Computed values

Within GGA-PBEsol, Ba,Mo-codoped polar orthorhombic HfO2 (Pca2₁) with 6.25% Ba and 6.25% Mo on the cation sites (zero stress, one Hf28Ba2Mo2O64 SQS supercell, best unconstrained minimum-energy path found for switching 32 f.u.) (remark: not checked against measurements; the saddle is unconfirmed) is found to have an energy barrier for polarization reversal of 6.7 meV per formula unit.
Within rev-vdW-DF2, the band of the Hf-O stretch of O bonded to Hf and In (mixed with the motion of the slab's own bonds; one mode per cell) at the reacting site after the step Hf-O-H* + InMe3 → Hf-O-InMe2* + CH4 (earlier: HfCl4 binds at O-H and loses Cl as HCl, then H2O replaces the grafted group's Cl with OH, releasing HCl (three times)) on α-cristobalite SiO2(101) with 4.9 single silanols per nm² (1.6 nm² cell) (remark: the product may have lower forms) is found to have an average length of the bonds undergoing the stretching vibration of 1.951 Å.
Within RPBE//rev-vdW-DF2, AlH(CH3) on Al/Ni-terminated NiAl(110) with 1.2 iPr-amd nm⁻² preadsorbed (1.64 nm² cell, iPr-amd: N,N'-diisopropylacetamidinate) (remark: the same calculation in rev-vdW-DF2 missed its lab check on clean surfaces) is found to have a ΔEf vs. Al(s) and CH4(g) of 0.05 eV.
Within ωB97M-V/C-PCM//B3LYP-D4, the aqueous cleavage of the Si-O bond of Si(NH2)2(OH)-OSiH3 (a cluster model of silicon oxynitride) by HF2⁻ with NH4⁺ (3 further explicit waters, etchant at 1 mol/L, its parts already together, associative path) (remark: this method missed its lab check; the change with temperature is unreliable; probably overstates the barrier, as another protonated group would leave first) is found to have a common logarithm of the transition-state theory (TST) rate per bond per second with 1 molar pre-associated etchant at 80 °C of -0.4.
Within rev-vdW-DF2, the band of the Si-N stretch of NH2 bonded to Hf and Si (one mode per cell) at the reacting site after the step N-Hf(NH2)(NMe2)2* + NH3 → N-Hf(NH2)2(NMe2)* + HNMe2 (earlier: Hf(NMe2)4 binds at N-H and loses NMe2 as HNMe2, then NH3 replaces the grafted group's NMe2 with NH2, releasing HNMe2) on β-Si3N4(0001) functionalized with NH2 at 6.0/nm² and NH at 6.0/nm² (1.5 nm² per periodic cell) (remark: not checked against measurements; the product may have lower forms) is found to have an IR intensity per cell from the dynamic dipole normal to the surface of 39 km/mol.
Within r²SCAN, La on Hf's site next to interstitial Li in monoclinic HfO2 in P21/c (charge 0) (remark: such values missed their lab check) is found to have an O 1s initial-state CLS (binding-energy scale, perfect-crystal reference) of one atom at a distance of 3.1 Å from the defect centre of 0.24 eV, an oxygen 1s initial-state core-level shift (CLS) in binding energy with respect to the pristine crystal, for the one atom with the lower value among 2 inequivalent types 3.3 Å from the center of the defect of -0.26 eV, an O 1s BE(defective) − BE(pristine), initial state only, single atom, higher-valued of 2 kinds of site at 3.3 Å from the defect centre of 0.27 eV, an O 1s initial-state CLS (binding-energy scale, perfect-crystal reference) of one atom at a distance of 3.5 Å from the defect centre of 0.18 eV, an O 1s initial-state CLS (binding-energy scale, perfect-crystal reference) of one atom at a distance of 3.6 Å from the defect centre of -0.40 eV and an O 1s initial-state CLS (binding-energy scale, perfect-crystal reference) of one atom at a distance of 3.8 Å from the defect centre of -0.28 eV.
Within r²SCAN, Li diffusing by the vacancy mechanism in V2AlC (vanadium aluminum carbide) in P63/mmc, hexagonal (substituting for Al, as a complex with a vacant Al site) (remark: not checked against measurements) is found to have a binding energy of the solute–vacancy pair (positive values mean binding) of -0.12 eV.
a substrate-free Hf0.5Zr0.5O2 film 2 cation layers thick, cut parallel to the (001) plane of the monoclinic P21/c crystal (interleaved Hf and Zr planes, top and bottom surfaces each with 2 H2O adsorbed per 27 Å² cell) was studied in PBEsol on r2SCAN+rVV10 geometries (remark: not checked against measurements; sensitive to the arrangement of H), where its unsigned vacuum potential jump ΔV_vac between opposite faces equals 0.12 eV.
the gas-phase oxidative addition Ir(EtCp)(CO) + CH3OH → IrH(CH3O)(EtCp)(CO) was studied in PBE0-D3(BJ)//ωB97X-D3(BJ) (remark: the same calculation in ωB97M-V missed its lab check on activation energies; strong spin-orbit coupling is left out), where its ΔH‡ (298 K, singlet path, vs. separated reactants) equals -42.7 kJ/mol.
Within r²SCAN, an In atom (bonded to 6 O; to 5 O without the defect; 3.61 Å from the defect) at an O vacancy (charge +2; the missing O was bonded to 1 In, 1 Ga and 1 Zn; nearest metals Zn at 1.8 Å, Ga at 2.0 Å, In at 2.6 Å, In at 3.3 Å and In at 3.4 Å) in amorphous mixed oxide of indium, gallium and zinc in the atomic proportions 3:1:2 (remark: such values missed their lab check, which had only other elements; a learned potential made the glass; the structure isn't a minimum in HSE06) is found to have an indium-115 quadrupolar coupling C_Q of -250 MHz and an electric-field-gradient (EFG) asymmetry η of 0.13.
The reaction Ge-Se + CH3OH → Ge-OCH3 + H-Se of one molecule with one Ge-Se bond in vitreous GeSe (attack on Ge bonded to 2 Se and 2 Ge at one representative 2.4 Å bond, leaving Se bonded to 2 Ge, 96° bond angle at that Se) was studied in r2SCAN+rVV10 (remark: not checked against measurements; a learned potential made the glass), where its pre-reactive complex energy relative to the separated reactants (free molecule and empty glass) equals -0.72 eV.
Within RPBE on rescaled r2SCAN geometries, a free-standing 5 nm thick (111) film of Au (gold) in Fm-3m, cubic (21 atomic layers thick, [10-1] transport direction, T = 300 K) (remark: not checked against measurements) is found to have a width-normalized ballistic conductance at ΔEF = -0.2 eV of 55.2 G₀/nm, a width-normalized ballistic conductance at ΔEF = -0.1 eV of 55.6 G₀/nm, a width-normalized ballistic conductance at ΔEF = +0.1 eV of 57.0 G₀/nm and a width-normalized ballistic conductance at ΔEF = +0.2 eV of 57.6 G₀/nm.